We ran PBEsol ΔSCF on r2SCAN+rVV10 geometries on a surface Mg atom (bonded to 5 O; 1.1 Å below the adsorbate-free surface's top heavy atom; one of 3 alike) beside the adsorbed product of the step OH* + EtSH → SEt* + H2O on hydroxylated MgO(111), with 13.1 bridging OH per nm² (coverage 1.09 per nm²) (remark: its lab check passed, but had no case like this; its calibration, in a metal, may not carry over; the product may have lower forms) and found that its magnesium 2p3/2 ionisation energy referred to the adsorbate-free surface's vacuum level after calibration against a single measured line is 51.52 eV.